Simulation summary

## gaseous Ru(PF3)5⁻, doublet, anion of: pentakis(trifluorophosphine)ruthenium
ωB97X-D3(BJ) results
distance from the Ru centre to the nearest ligand P atom: 2.164 Å
longest center-to-ligand Ru–P distance: 2.579 Å
smallest angle subtended at ruthenium by two bonded phosphorus atoms: 86 deg
max. bond angle P-Ru-P: 179 deg